First-principles data

Compound	Space group	Case	Method	Result
BiO	R-3m	wavelength: 633, thickness: 10	r2SCAN	CIELAB chroma 13; solar absorptivity of a planar surface 50 %; visible light transmittance of a 10 nm thick film 59 %; energy width of the hyperbolic regime 1.35 eV
CaMg₆B₂	P3m1	wavelength: 800, thickness: 10	PBEsol	CIELAB chroma 2; solar absorptivity of a planar surface 15 %; light transmittance τ_v of a layer of thickness 10 nm under daylight illumination 32 %; energy width of the hyperbolic regime 0.00 eV; reflectance contrast between polarisations at 800 nm 5 points
TlTe2	P-3m1	wavelength: 532, thickness: 10	PBEsol	CIELAB chroma 6; solar absorptivity of a planar surface 12 %; visible light transmittance of a 10 nm thick film 33 %; energy width of the hyperbolic regime 0.00 eV
ReIrP	F-43m	wavelength: 450, thickness: 10	PBEsol	CIELAB chroma 22; solar absorptivity of a planar surface 23 %; light transmittance τ_v of a layer of thickness 10 nm under daylight illumination 33 %; energy width of the hyperbolic regime 0.00 eV; reflectance contrast between polarisations at 450 nm 0 points
BaTl₂Sb	P4/mmm	wavelength: 532, thickness: 10	PBEsol	CIELAB chroma 1; solar absorptivity of a planar surface 32 %; light transmittance τ_v of a layer of thickness 10 nm under daylight illumination 25 %; energy width of the hyperbolic regime 0.00 eV; reflectance contrast between polarisations at 532 nm 2 points
IrGaSi	F4̄3m	wavelength: 532, thickness: 10	PBEsol	CIELAB chroma 20; solar absorptivity of a planar surface 31 %; light transmittance τ_v of a layer of thickness 10 nm under daylight illumination 47 %; energy width of the hyperbolic regime 0.00 eV; reflectance contrast between polarisations at 532 nm 0 points
YNbCo₂Ge₂Si₂	Immm	wavelength: 633, thickness: 10	r2SCAN	CIELAB chroma 1; solar absorptivity of a planar surface 50 %; light transmittance τ_v of a layer of thickness 10 nm under daylight illumination 25 %; energy width of the hyperbolic regime 0.00 eV; reflectance contrast between polarisations at 633 nm 6 points
CaCd₃In₄	P4/mmm	wavelength: 532, thickness: 10	PBE	CIELAB chroma 1; solar absorptivity of a planar surface 15 %; light transmittance τ_v of a layer of thickness 10 nm under daylight illumination 20 %; energy width of the hyperbolic regime 0.00 eV; reflectance contrast between polarisations at 532 nm 6 points
hexagonal Laves phase YRu₂	-	wavelength: 250, thickness: 10	PBE	CIELAB chroma 2; solar absorptivity of a planar surface 34 %; light transmittance τ_v of a layer of thickness 10 nm under daylight illumination 15 %; energy width of the hyperbolic regime 0.00 eV; reflectance contrast between polarisations at 250 nm 0 points
SrMg₂Al₂	I4/mmm	wavelength: 300, thickness: 10	PBEsol	CIELAB chroma 4; solar absorptivity of a planar surface 31 %; light transmittance τ_v of a layer of thickness 10 nm under daylight illumination 20 %; energy width of the hyperbolic regime 0.00 eV; reflectance contrast between polarisations at 300 nm 6 points
NaNb₂S₄	P2/m	wavelength: 633, thickness: 10	r2SCAN	CIELAB chroma 32; solar absorptivity of a planar surface 54 %; visible light transmittance of a 10 nm thick film 81 %; energy width of the hyperbolic regime 1.15 eV
HgCd	P6/mmm	wavelength: 633, thickness: 10	r2SCAN	CIELAB chroma 7; solar absorptivity of a planar surface 21 %; visible light transmittance of a 10 nm thick film 17 %; energy width of the hyperbolic regime 0.23 eV
Lu₂MgPd₃	P4/mmm	wavelength: 633, thickness: 10	PBEsol	CIELAB chroma 15; solar absorptivity of a planar surface 34 %; light transmittance τ_v of a layer of thickness 10 nm under daylight illumination 45 %; energy width of the hyperbolic regime 0.00 eV; reflectance contrast between polarisations at 633 nm 15 points; average C_abs/V of a small sphere in water (λ = 400–700 nm) 31.3 μm² per μm³
LiMgGa	P3m1	wavelength: 300, thickness: 10	PBEsol	CIELAB chroma 7; solar absorptivity of a planar surface 30 %; visible light transmittance of a 10 nm thick film 11 %; energy width of the hyperbolic regime 0.00 eV
HfTaPb₅Te	P4/nmm	wavelength: 633, thickness: 10	r2SCAN+rVV10	CIELAB chroma 1; solar absorptivity of a planar surface 29 %; light transmittance τ_v of a layer of thickness 10 nm under daylight illumination 17 %; energy width of the hyperbolic regime 0.04 eV; reflectance contrast between polarisations at 633 nm 4 points
LaRu2Si2	I4/mmm	wavelength: 633, thickness: 10	r2SCAN	CIELAB chroma 10; solar absorptivity of a planar surface 50 %; light transmittance τ_v of a layer of thickness 10 nm under daylight illumination 28 %; energy width of the hyperbolic regime 0.00 eV; reflectance contrast between polarisations at 633 nm 1 points
BaGaSn	P63/mmc	wavelength: 1064, thickness: 10	PBEsol	CIELAB chroma 7; solar absorptivity of a planar surface 51 %; light transmittance τ_v of a layer of thickness 10 nm under daylight illumination 34 %; energy width of the hyperbolic regime 0.21 eV; reflectance contrast between polarisations at 1064 nm 3 points
CaNi₂Si₂	I4/mmm	-	r2SCAN	CIELAB chroma 14; CIE L* 86; CIELAB red–green component -2; CIE 1976 colour parameter b* 13; lowest of the three principal plasma energies 3.78 eV; solar absorptivity of a planar surface 31 %
CaMgPb2	P4/mmm	wavelength: 633, thickness: 10	PBEsol	CIELAB chroma 7; solar absorptivity of a planar surface 24 %; light transmittance τ_v of a layer of thickness 10 nm under daylight illumination 36 %; energy width of the hyperbolic regime 0.00 eV; reflectance contrast between polarisations at 633 nm 11 points
ReCuAl	P4/nmm	wavelength: 633, thickness: 10	r2SCAN+rVV10	CIELAB chroma 8; solar absorptivity of a planar surface 49 %; light transmittance τ_v of a layer of thickness 10 nm under daylight illumination 26 %; energy width of the hyperbolic regime 0.00 eV; reflectance contrast between polarisations at 633 nm 9 points
Nb₂Ga₇C	R3̄m	wavelength: 532, thickness: 10	PBEsol	CIELAB chroma 4; solar absorptivity of a planar surface 20 %; light transmittance τ_v of a layer of thickness 10 nm under daylight illumination 10 %; energy width of the hyperbolic regime 0.00 eV; reflectance contrast between polarisations at 532 nm 5 points
Th₂O₂Te₃	P4mm	wavelength: 633, thickness: 10	PBEsol	CIELAB chroma 1; solar absorptivity of a planar surface 52 %; light transmittance τ_v of a layer of thickness 10 nm under daylight illumination 55 %; energy width of the hyperbolic regime 1.33 eV; reflectance contrast between polarisations at 633 nm 8 points
LuAlB₄	Cmmm	wavelength: 633, thickness: 10	r2SCAN+rVV10	CIELAB chroma 4; solar absorptivity of a planar surface 46 %; light transmittance τ_v of a layer of thickness 10 nm under daylight illumination 40 %; energy width of the hyperbolic regime 0.00 eV; reflectance contrast between polarisations at 633 nm 35 points
PdTlPb	F4̄3m	wavelength: 633, thickness: 10	PBEsol	CIELAB chroma 9; solar absorptivity of a planar surface 23 %; visible light transmittance of a 10 nm thick film 31 %; energy width of the hyperbolic regime 0.00 eV
BaGe₅	P6/mmm	wavelength: 800, thickness: 10	PBEsol	CIELAB chroma 1; solar absorptivity of a planar surface 28 %; visible light transmittance of a 10 nm thick film 21 %; energy width of the hyperbolic regime 0.70 eV